First-principles data

Calculations on monoclinic Pt3Ge2Sb (P21) with r2SCAN, intrinsic part, bands filled at 300 K yield a spin Hall conductivity (r2SCAN) of 241 ħ/e S/cm and an unconventional spin Hall conductivity (r²SCAN, spin polarisation along the spin flow) of 312 ħ/e S/cm.

With r2SCAN, intrinsic part, bands filled at 300 K, we obtain for orthorhombic IrPdGe (Pnma) a spin Hall conductivity (r2SCAN) of 320 ħ/e S/cm.

Calculations on monoclinic TaBi7H2 (C2/m) with r2SCAN, intrinsic part, bands filled at 300 K yield a spin Hall conductivity (r2SCAN) of 610 ħ/e S/cm and an unconventional spin Hall conductivity (r²SCAN, spin polarisation along the spin flow) of 234 ħ/e S/cm.

With r2SCAN, intrinsic part, bands filled at 300 K, we obtain for L10 PtHg a spin Hall conductivity (r2SCAN) of 580 ħ/e S/cm.

Calculations on rhombohedral BiScTe2 (R-3m) with r2SCAN, intrinsic part, bands filled at 300 K yield a spin Hall conductivity (r2SCAN) of -23 ħ/e S/cm and an unconventional spin Hall conductivity (r²SCAN, spin polarisation along the spin flow) of 45 ħ/e S/cm.

With r2SCAN, intrinsic part, bands filled at 300 K, we obtain for FeB-type HfSi a spin Hall conductivity (r2SCAN) of -1003 ħ/e S/cm and an unconventional spin Hall conductivity (r²SCAN, spin polarisation along the spin flow) of 162 ħ/e S/cm.

With r2SCAN, intrinsic part, bands filled at 300 K, we obtain for cubic Rh4Cd3Pb (Im-3m) a spin Hall conductivity (r2SCAN) of 386 ħ/e S/cm and an unconventional spin Hall conductivity (r²SCAN, spin polarisation along the spin flow) of 0 ħ/e S/cm.

With r2SCAN, intrinsic part, bands filled at 300 K, we obtain for tetragonal ThPa2Te2 (I4/mmm) (remark: without its moments) a spin Hall conductivity (r2SCAN) of -321 ħ/e S/cm and an unconventional spin Hall conductivity (r²SCAN, spin polarisation along the spin flow) of 146 ħ/e S/cm.

With r2SCAN, intrinsic part, bands filled at 300 K, we obtain for hexagonal Tl3Nb4O8 (P-6m2) a spin Hall conductivity (r2SCAN) of 14 ħ/e S/cm and an unconventional spin Hall conductivity (r²SCAN, spin polarisation along the spin flow) of 38 ħ/e S/cm.

Calculations on trigonal K2TlBi3 (P-3m1) with r2SCAN, intrinsic part, bands filled at 300 K yield a spin Hall conductivity (r2SCAN) of 184 ħ/e S/cm and an unconventional spin Hall conductivity (r²SCAN, spin polarisation along the spin flow) of 95 ħ/e S/cm.

Calculations on tetragonal BiSnTe (P4/nmm) with r2SCAN, intrinsic part, bands filled at 300 K yield a spin Hall conductivity (r2SCAN) of -56 ħ/e S/cm and an unconventional spin Hall conductivity (r²SCAN, spin polarisation along the spin flow) of 58 ħ/e S/cm.

With r2SCAN, intrinsic part, bands filled at 300 K, we obtain for trigonal Tl4PbBi3 (P3m1) a spin Hall conductivity (r2SCAN) of 480 ħ/e S/cm and an unconventional spin Hall conductivity (r²SCAN, spin polarisation along the spin flow) of 140 ħ/e S/cm.

Calculations on chalcopyrite TlAgTe2 with r2SCAN, intrinsic part, bands filled at 300 K yield a spin Hall conductivity (r2SCAN) of 17 ħ/e S/cm and an unconventional spin Hall conductivity (r²SCAN, spin polarisation along the spin flow) of 1 ħ/e S/cm.

With r2SCAN, intrinsic part, bands filled at 300 K, we obtain for trigonal HgPt2Se3 (P-3m1) a spin Hall conductivity (r2SCAN) of -43 ħ/e S/cm.